DFT results

Formula & Case & Functional & Remark & Result \\
\hline
(0001) surface of β-Si₃N₄ bearing 6.0 NH₂ and 6.0 NH per square nanometer & band of the symmetric N-H stretch of weakly hydrogen-bonded NH2 bonded to Hf and Si (one mode per cell) at the reacting site after the step N-H* + Hf(NMe2)4 → N-Hf(NMe2)3* + HNMe2, simulation cell of 1.5 nm² & r²SCAN+rVV10 & not checked against measurements; the product may have lower forms & infrared intensity (per cell, field normal to the surface) 0.0 km/mol \\
α-cristobalite SiO₂(101) surface with 4.9 single silanol groups per nm² & band of the Si-O stretch of OH bonded to Si (the higher in wavenumber of 2 such; one mode per cell) at the reacting site after the step O-SiMe3* + ZrCp(NMe2)3 → O-Zr(C5H5)(NMe2)2* + SiMe3(NMe2) (earlier: SiMe3(NMe2) binds at O-H and loses NMe2 as HNMe2), simulation cell of 1.6 nm² & rev-vdW-DF2 & not checked against measurements; the product may have lower forms & infrared intensity (per cell, field normal to the surface) 53 km/mol \\
amorphous InGaZnO₄ with 6.9 OH/nm² & band of the umbrella of CH3 bonded to Sn (2 modes per cell) at the reacting site after the step O-SnMe3* + H2O → O-SnMe2(OH)* + CH4 (earlier: SnMe4 binds at O-H and loses Me as CH4), simulation cell of 1.2 nm² & PBEsol & not checked against measurements; one small patch, and a learned potential made the glass; another conformer than in r2SCAN+rVV10; the product may have lower forms & infrared intensity (per cell, field normal to the surface) 1.5 km/mol \\
H-passivated Si(110) surface with one H bonded to each top-layer Si & band of the symmetric Si-C stretch of CH3 bonded to Si (one mode per cell) at the reacting site after the step Si-H* + SiMe3(NMe2) → Si-SiMe3* + HNMe2, simulation cell of 1.3 nm² & r²SCAN+rVV10 & not checked against measurements; the product may have lower forms & infrared intensity (per cell, field normal to the surface) 6.7 km/mol \\
hydroxylated (1̄11) face of monoclinic-phase HfO₂ with singly coordinated OH at 2.3 nm⁻² and bridging OH at 2.3 nm⁻² & band of the C-H stretch of CH2 bonded to Al and C (the higher in wavenumber of 2 such; one mode per cell) at the reacting site after the step O-H* + AlEt3 → O-AlEt2* + C2H6, simulation cell of 1.3 nm² & PBEsol & not checked against measurements; the product may have lower forms; rough, from few k-points & infrared intensity (per cell, summed over both in-plane directions) 14 km/mol \\